DFT results

Cu (Fm-3m, cubic), [010] step on the (100) surface, unreconstructed, one layer high, from the vicinal (701) surface with terraces 12.5 Å wide | RPBE on rescaled PBEsol geometries (remark: such dipoles came out smaller than the few measured ones) | step dipole moment per repeat unit (positive when it reduces the work function) 0.095 D
RuAl (Pm-3m, cubic), [001] step on the (110) surface, unreconstructed, one layer high, from the vicinal (430) surface with terraces 14.7 Å wide, lowest-energy edge termination in PBEsol at midway chemical potentials, whose least coordinated atom is Al with 8 neighbours, with 0.5 more Al atoms per period than the crystal and its terraces would have | r2SCAN+rVV10 on rescaled PBEsol geometries (remark: such dipoles came out smaller than the few measured ones) | step dipole moment per repeat unit (positive when it reduces the work function) 0.196 D
NiAl (Pm-3m, cubic), step (edge ∥ [011]) on the (100) surface (Al termination), unreconstructed, one layer high, from the vicinal (2 -1 1) surface with terraces 4.0 Å wide, third lowest-energy edge termination in PBEsol at midway chemical potentials, whose least coordinated atom is Al with 4 neighbours, with 1 more Al atom per period than the crystal and its terraces would have | RPBE on rescaled PBEsol geometries (remark: such dipoles came out smaller than the few measured ones) | step dipole moment per repeat unit (positive when it reduces the work function) -0.252 D
Ru (P6<sub>3</sub>/mmc, hexagonal), [-12-10] step on the (10-10) surface, unreconstructed, terrace ending in a close pair of planes, one layer high, from the vicinal (40-41) surface with terraces 16.9 Å wide, lowest-energy edge termination in PBEsol, whose least coordinated atom is Ru with 8 neighbours | LDA on rescaled PBEsol geometries (remark: such dipoles came out smaller than the few measured ones) | step dipole moment per repeat unit (positive when it reduces the work function) -0.026 D